compound, space group, case, theory, remark, result
BP, #216, "phosphorus on the boron sublattice at the B-core 30° Shockley partial dislocation, Burgers vector 1/6⟨112⟩, line along ⟨110⟩, glide plane (111), core structure: glide set, with its core atoms paired along the line, one defect per 12.8 Å of line", HSE06 on r2SCAN geometries, "not checked against measurements; includes the potential of a charged line, which depends on the cell", "charge transition level ε(+2/+1) at the dislocation core, relative to the bulk VBM 1.28 eV"
a free-standing (001) film of 6 cation layers cut from polar orthorhombic (Pca21) ZrO2, -, "polar axis c, 1×2 cell, with 2 × (OH⁻ added on the positive face and H⁺ added on the negative face), doped with 2 Gd for Zr and 1 O vacancy per 53 Å² cell, dopants in the outermost cation layer at the polarization's negative face", r2SCAN+rVV10, not checked against measurements; includes a lasting rearrangement of the host, "E_sol (from bixbyite Gd2O3, releasing m-ZrO2) -0.381 eV per Gd"
Ni2Al3, #164, "point defect Ti_Al, the lowest of the inequivalent sites", RPBE on r2SCAN geometries, not checked against measurements, solution energy of Ti relative to bulk Ti and bulk Al 0.66 eV
gas-phase reaction Ni(NH2)Cl + NH3 → Ni(NH2)2 + HCl, -, -, collision-limit rate theory on ωB97M-V//ωB97X-D3(BJ), "this method missed its lab check on rates; no saddle was found, and the real rate may be far lower", upper bound on log10(reaction probability per collision) at 100 °C (high-pressure limit) -15.3; upper bound on log10(reaction probability per collision) at 200 °C (high-pressure limit) -12.1; upper bound on log10(reaction probability per collision) at 300 °C (high-pressure limit) -10.1; upper bound on log10(reaction probability per collision) at 400 °C (high-pressure limit) -8.6
the reaction Ru(C2H5)Cp(CO)2* → Ru(CH3CH)Cp(CO)2* + H* on Ru(10-11), -, -, harmonic transition-state theory on r2SCAN+rVV10//rev-vdW-DF2, "the same calculation in rev-vdW-DF2 missed its lab check on barriers; an adsorbate's ring lies on the surface, and has nearly left its metal; the barrier may be far too high, as the path may not begin at the reactant's lowest pose", "lg(k_rev/s⁻¹) at 300 °C, site-normalised, unit coverages -3.9"
amorphous In-Zn oxide (In:Zn = 5:1), -, "In atom (bonded to 5 O at 2.10 to 2.30 Å), defect-free, quenched sample 7", HSE06 on r2SCAN geometries, "such values missed their lab check, which had only other elements; a learned potential made the glass", indium-115 quadrupolar coupling C_Q 193 MHz
gaseous ethylmethylamine (HNEtMe), -, "N atom (bonded to H and 2 C), isolated molecule", all-electron r2SCAN ΔSCF on r2SCAN+rVV10 geometries, -, "N 1s XPS peak shift in binding energy, referenced to N with 3 bonded H neighbours in NH3 vapour -0.87 eV"
one Br atom on free-standing graphene with a divacancy whose 4 rim atoms are replaced by N and O in turn, -, where it lands, r2SCAN+rVV10, -, distance from the midplane of the sheet 2.54 angstrom; Br Bader charge -0.41 e; PAW-sphere magnetic moment of Br 0.08 Bohr magnetons; shortest distance between the guest Br and the C atoms of the sheet 2.38 angstrom; largest atomic shift in the 2D host lattice 0.27 angstrom; total spin magnetic moment 1 Bohr magnetons
"hydroxylated bixbyite Y2O3(111), with 3.1 bridging OH per nm², after replacing 2.1 OH per nm² by Br", -, 1.94 nm² cell, r2SCAN+rVV10, -, number of broken back bonds per cell 0
"NiI2* on NiSi(010) (Ni/Si termination, cell with b < a < c)", -, -, r2SCAN+rVV10//rev-vdW-DF2, the same calculation in rev-vdW-DF2 missed its lab check, "adsorption energy E_ads (negative = bound) -4.34 eV; formation energy relative to Ni(s), HI(g) and H2(g) -3.75 eV"
LuCu2, #74, -, DFT-HSE06, not checked against measurements, AFS (sum of spin-up and spin-down) 26.8 Å⁻²; mean Fermi velocity vF 7.15 ×10⁵ m/s; density of states at the Fermi level 0.437 states/(eV atom)
non-crystalline In-Zn oxide of metal composition In:Zn = 1:2, -, "In atom (bonded to 5 O; 3.90 Å from the defect) at an O vacancy holding one H (charge +1; as H on metal; the missing O was bonded to 3 In and 2 Zn; nearest metals Zn at 1.9 Å, In at 2.1 Å, In at 2.5 Å, In at 2.7 Å and Zn at 2.7 Å)", DFT-r2SCAN, "such values missed their lab check, which had only other elements; a learned potential made the glass", indium-115 quadrupolar coupling C_Q 147 MHz; η (EFG) 0.62
HfO2, #29, "F_O–Si_Hf, charge 0, spin 1/2, on the O site with 3 Hf at a mean 2.10 Å, about C1 symmetry, nucleus: Hf with 7 O at 2.02 to 2.26 Å, 3.39 Å from the atom with the most spin", DFT-HSE06, this charge is never the stable one; the electron may be partly the host's own; the isotropic part lacks core polarization, hafnium-177 hyperfine interaction tensor eigenvalue closest to zero 14.2 MHz; ¹⁷⁷Hf HFC principal value Aii (second largest in magnitude) 14.5 MHz; ¹⁷⁷Hf A-tensor eigenvalue of largest magnitude 17.4 MHz
bilayer of GaSe-type GaInS2 (S-Ga-In-S from the bottom) on PtSe2 in AbC BaaB stacking, -, "sites lettered from the bottom, anions in capitals, strained to a common lattice", rev-vdW-DF2 with spin-orbit coupling, not checked against measurements, "valence band edge vs. the vacuum level above the top surface (at 0.25 of the way along Γ→K) -5.957 eV; layer-resolved VBM weight (layer 1, numbered bottom to top) 80 %; layer-resolved VBM weight (layer 2, numbered bottom to top) 20 %; conduction band edge position Ec relative to the upper vacuum level, at 0.48 of the way from the zone center to M -4.834 eV; layer 1 character of the conduction-band minimum (bottom layer = 1) 94 %; layer 2 character of the conduction-band minimum (bottom layer = 1) 6 %"
gas-phase dissociation AlCl2(hmds)⁻ → AlCl(hmds)⁻ + Cl, -, hmds: bis(trimethylsilyl)amido, ωB97M-V//ωB97X-D3(BJ), not checked against measurements, D(0 K) 3.95 eV
excess Mg atom in non-crystalline W64B20N16, -, "relaxed from the largest voids, mean over sites", PBEsol on r2SCAN geometries, the same calculation in r2SCAN missed its lab check; a learned potential made the glass; a lower path may be missing; the glass settled further at some sites; single hops understate the barrier to diffusion, "activation energy of the lowest-barrier elementary jump 2.34 eV; E_sol at the saddle point of the easiest hop, referenced to bulk Mg 3.01 eV"
hexagonal La2O3, #164, "point defect Fe_La, charge +1, spin 3, about Cs symmetry, nucleus: O with 1 Fe at 1.91 Å and 3 La at 2.50 to 2.62 Å, 1.91 Å from the atom with the most spin", DFT-HSE06, -, oxygen-17 hyperfine interaction tensor eigenvalue closest to zero -6.83 MHz; intermediate-magnitude principal value of the ¹⁷O hyperfine tensor -6.85 MHz; ¹⁷O A-tensor eigenvalue of largest magnitude -9.78 MHz; core spin-polarisation contribution to A_iso(¹⁷O) 4.12 MHz
"bare Ge(100), with buckled dimers (p(2×2))", -, "one impact of a neutral 25 eV Ar atom, incident along the normal, on a line that passes 0.78 Å from Ge 3.0 Å below the top and 1.28 Å from Ge 4.4 Å below the top, slab at 0 K", DFT-r2SCAN, "not checked against measurements; not converged with the k-mesh; one trajectory, not a mean", "permanent energy change of the relaxed substrate and any sputtered or scattered species at rest, referenced to the unbombarded substrate and free projectile 2.22 eV"
rock salt GaN with Ca on 12.5% of the cation sites and Sn on 12.5% of the cation sites, -, "stress-free, one quasi-random Ga36Ca6Sn6N48 cell", r2SCAN+rVV10, -, average Bader charge per Ga atom 1.66 e; average Bader charge per Sn atom 2.13 e; average Bader charge per Ca atom 1.46 e; average Bader charge per N atom -1.69 e
hydroxylated (0001) surface of wurtzite ZnO with 5.6 bridging OH groups per nm², -, "band of the bend of OH bonded to three Zn (mixed with the bend of OH bonded to Mo and Zn; Mo-O stretch of OH bonded to Mo and Zn; the lower in wavenumber of 2 such; one mode per cell) at the reacting site after the step O-H* + MoO2Cl2 → O-MoO2Cl* + HCl, 1.1 nm² cell", rev-vdW-DF2, not checked against measurements; the slab has an unscreened polarization field; the product may have lower forms, per-cell infrared absorption intensity for light polarized normal to the surface 1.7 km/mol
bare In0.5Ga0.5As (110) substrate, -, "surface Ga atom (bonded to 3 As, and to O of the adsorbate; 0.6 Å below the adsorbate-free surface's top heavy atom) beside intact adsorbed MeOH, coverage 0.69 per nm²", PBEsol ΔSCF on r2SCAN+rVV10 geometries, "its lab check passed, but had no case like this; the alloy is an ordered stand-in; its calibration, in a metal, may not carry over", "Ga 2p3/2 core-level binding energy (CLBE, from the surface's pre-adsorption vacuum level, aligned to one measured peak) 1121.75 eV"
Hf, #194, Os substituting for Hf at the I2 intrinsic stacking fault on (0001), DFT-r2SCAN, not checked against measurements; a lower structure may be missing, segregation energy at the site closest to the fault plane (negative = bound) 0.017 eV; segregation energy at the lowest-energy site near the fault (negative = bound) -0.201 eV
(101)-oriented alpha-cristobalite SiO2 with 4.9 Q3 Si-OH surface sites per nm², -, "band of the antisymmetric C-H stretch of CH2 bonded to C and O (3 modes per cell) at the reacting site after the step O-H* + Hf(OEt)4 → O-Hf(OEt)3* + EtOH, 1.6 nm² cell", DFT-PBEsol, "not checked against measurements; the product may have lower forms; rough, from few k-points", "absolute IR intensity A per cell (E ∥ surface, both directions summed) 72 km/mol"
Ti_Al substitutional defect at the coincidence-site interface of Al3Sc(111) and N-terminated WC-structured TaN(0001), -, "one solute atom per 0.87 nm², matched at 1:4 surface cells, rotated by 0°, TaN strained by -1.6% and -1.6%", DFT-r2SCAN, "this method missed its lab check; an idealized interface, with no sites tried inside the TaN; a lower, rearranged form isn't counted; may not be fully relaxed; the conductor would break within itself first; the fracture surfaces are metastable", "Rice-Wang change in work of separation per solute atom, solute on the Al3Sc fracture surface (negative if embrittling) 1.20 eV; areal change in work of separation caused by the solute (negative if embrittling), solute on the Al3Sc fracture surface 0.22 J m⁻²"
gaseous CdCl2, -, name: cadmium dichloride, binary-encounter-Bethe (BEB) theory on G0W0 levels//ωB97X-D3(BJ), not checked against measurements, E(σ_max) for electron-impact ionization 72 eV
"Cl/Si0.5Ge0.5(100)-(2×1) with two Cl per dimer, one on each atom", -, "surface Cl atom (bonded to Ga of the adsorbate; 0.7 Å below the adsorbate-free surface's top heavy atom) beside reacted GaMe3 (split into C2H6ClGa (with Cl from the slab, on Cl) and CH3 (on Ge)), coverage 0.82 per nm²", PBEsol ΔSCF on r2SCAN+rVV10 geometries, "its lab check passed, but had no case like this; one random arrangement of the alloy; other products may be lower", "Cl 2p3/2 core-level binding energy (CLBE, from the surface's pre-adsorption vacuum level, aligned to one measured peak) 203.79 eV"
CdTe, -, "point defect Bi_Cd, in its lowest form at each charge", DD-r2SCAN, not checked against measurements, "charge-state +1 relaxation volume, Fermi level pinned to the valence band edge 23.5 Å3; relaxation volume in charge state +1 with the Fermi level at the conduction band minimum 36.9 Å3; ∂E^f/∂ε_biax, (001) plane, tensile ε > 0, q = +1, EF = VBM -40 meV/%; strain coefficient of the formation energy for uniaxial stress along [110], tension positive, charge state q = +1, EF = VBM -20 meV/%"
OsAl, #221, point defect Au_Os, optB86b-vdW on r2SCAN geometries, not checked against measurements, solution energy of Au relative to bulk Au and bulk Os -0.26 eV
clean aluminum (111) surface, -, "reaction Ru(dmbd)(CO)3 → Ru(dmbd)(CO)2* + CO* (dissociative adsorption; dmbd = 2,3-dimethylbutadiene), 1.10 nm² cell", r2SCAN+rVV10, not checked against measurements; a bond of the adsorbed molecule has already changed, adsorption energy before reaction (negative if bound) -0.41 eV
alpha-Al2O3, -, "La_Al–Y_Al, charge +2, spin 1, about C1 symmetry, nucleus: O with 2 Al at 1.88 to 1.95 Å, 1 O at 2.14 Å, 1 La at 2.22 Å and 1 Y at 2.26 Å, 6.04 Å from the atom with the most spin", DD-PBE0 on HSE06 geometries, -, a_iso(¹⁷O) -40.9 MHz; anisotropic part b of the ¹⁷O hyperfine interaction (A∥ = a_iso + 2b) -33.6 MHz; ¹⁷O NQCC -6.46 MHz; local spin population from Voronoi analysis 0.399 electrons
HfO2/SiO2 (IL)/Si(001), -, Hf atom (bonded to 4 O at 1.99 to 2.30 Å and 1 Hf at 3.37 Å; 1.8 Å from the defect's centre; 4.6 Å into the amorphous HfO2 from the SiO2/HfO2 interface nearest the channel's upper face) at an O vacancy (charge 0; 4.5 Å into the amorphous HfO2 from the SiO2/HfO2 interface nearest the channel's upper face) in a stack, DFT-HSE06, one small model of the interface, ground-state intrinsic atomic orbital charge q_IAO of Hf 1.12 e
Ti atom migration along the coincidence-matched Cu(111)/TiN(111) heterointerface with N-terminated TiN, -, "matched at 4:3 surface cells, rotated by 30°, TiN strained by -2.4% and -2.4%", RPBE, the same calculation in r2SCAN missed its lab check; an idealized interface, segregation energy relative to the most stable site in bulk Cu (negative = favourable) -2.85 eV